According to r2SCAN, a random solid solution of ZnxMg1−xTiO3 (x = 0.875) (#148) has an average Zn–O nearest-neighbor distance of 2.12 Å and an average Mg–O nearest-neighbor distance of 2.10 Å.